Calculated properties

SnFe5 (P2/m) | DFT-LDA | total magnetic moment per atom: 1.71 μB per atom
silicon monotelluride (SiTe) (P-3m1) | DFT-LDA | electronic density of states near the Fermi level (within about 0.4 eV): 0.214 states/eV per atom
chalcopyrite cadmium silicon diphosphide, neutral P vacancy, 40-atom supercell | r2SCAN meta-GGA | average outward breathing displacement of the defect's nearest neighbours: -0.237 Å | largest displacement of a host atom: 1.185 Å
(100) Ga5Mn2 surface (P4/mbm), 13.0 Å thick film | DFT (PBEsol) | total magnetic moment per atom: 0.65 μB per atom
nickel disulphide (NiS2) (Pnnm), (100) face, 9.0 Å thick film | DFT (PBEsol) | electronic density of states near the Fermi level (within about 0.2 eV): 0.719 states/eV per atom
Rh3Te8 (R-3), Br on the Te site (4-fold site), sublattice concentration 1/24 | PET-OMAD-S (machine-learned potential) | energy of substitution: 0.67 eV
Ga2TiMg (P4/mmm), neutral Ti antisite on the Ga site, 32-atom supercell | r2SCAN meta-GGA | electronic density of states near the Fermi level (within about 0.4 eV): 0.453 states/eV per atom
TiMoAl4 (I-4m2), neutral Al vacancy (next to 8 Al and 4 Mo), 48-atom cell, from the pure elements | SG4 (remark: doubtful: it includes the strain energy of another functional's geometry) | E_form: 1.61 eV